Computed values

At the r²SCAN level, PtAl2 intermetallic (Fm-3m, #225) (C1 (fluorite) structure, fully relaxed tensile deformation in the [210] direction) shows a min. phonon freq. (7.5% tensile strain, small-supercell q-points, excl. Γ acoustic modes, imaginary if < 0) of 1.30 THz.